Computed values

Crystal, Case, Functional, Remark, Result
monoclinic HfO2(-111) hydroxylated to 2.3 bridged and 2.3 terminal OH groups/nm², "N atom (bonded to 3 F, and to Hf of the surface) of intact adsorbed NF3, coverage = 0.76/nm2", r2SCAN ΔSCF on r2SCAN+rVV10 geometries, "not checked against measurements; at best metastable, as a reacted form is lower", initial-state term of ΔE_B(N 1s) relative to N attached to 3 F in NF3 gas 0.80 eV
cyclo[C(C(CH2)(CH3))CHCHC(CH3)(O)CHCH](ads) + O(ads) → cyclo[C(C(CH)(CH3))CHCHC(CH3)(O)CHCH](ads) + OH(ads) on Ru(10-11), -, harmonic transition-state theory on optB88-vdW//rev-vdW-DF2, the same calculation in rev-vdW-DF2 missed its lab check on barriers, "log₁₀(k_1/s⁻¹), forward step, per site with θ = 1 for each adsorbed reactant, T = 200 °C -2.6; log₁₀(k_1/s⁻¹), forward step, per site with θ = 1 for each adsorbed reactant, T = 300 °C 0.2; log₁₀(k_1/s⁻¹), forward step, per site with θ = 1 for each adsorbed reactant, T = 400 °C 2.2; log10 of the reverse reaction rate per site in s⁻¹ at unit coverages and 300 °C 4.7"
amorphous InGaZnO4 (a-InGaZnO4), "Zn atom (neighbours O at 1.98, 2.03, 2.07, 2.13 and 2.25 Å; nearest metal Ga at 3.02 Å; 2.31 Å from the defect) at interstitial H (charge 0; as H on metal; nearest metals Zn at 1.8 Å, Zn at 2.3 Å, In at 3.2 Å, Ga at 3.2 Å and In at 3.3 Å)", r2SCAN meta-GGA, a learned potential made the glass; the structure isn't a minimum in HSE06; this form is never the stable one in HSE06, local s spin magnetization inside the PAW sphere -0.003 electrons; p-projected spin density integrated over the atomic PAW sphere 0.000 electrons; l = 2 spin population in the atom's PAW augmentation sphere 0.012 electrons
"methyl-terminated amorphous SiO2 with residual OH (2.8 Si-CH3 and 1.4 OH per nm²), a model of SiOCH", "TiI4 adsorbed, surface cell area 1.45 nm²", r2SCAN+rVV10, one patch of a glass that a learned potential made; the slab may have a lower form, minimum I(molecule)–H(surface) distance 2.91 Å; net QTAIM (Bader) charge of the adsorbed species 0.06 e
"wz-AlN:Ca,Hf with 16.7% Ca and 16.7% Hf as percentages of all cation sites", "(0001) film, +2% epitaxial strain, one Al32Ca8Hf8N48 SQS supercell, single-domain state", DFT-LDA, not checked against measurements, elastic stiffness C11 257 GPa; elastic stiffness C12 127 GPa; elastic stiffness C13 117 GPa; elastic stiffness C33 173 GPa; elastic stiffness C44 93 GPa
loss of C2H4 from GeH2(C2H4) to give GeH2 in the gas phase, -, CCSD(T)//ωB97X-D3(BJ), not checked against measurements, ΔE_diss(0 K) 0.70 eV